DFT (r2SCAN) run on RuV11 (space group Immm) finished: wavelength of the reflectance dip = 430 nm, reflectance at the dip minimum = 53 %
r²SCAN+rVV10 run on Bi4MgBa2Li3 (space group P-4m2) finished: wavelength of the reflectance dip = 690 nm, reflectance at the dip minimum = 20 %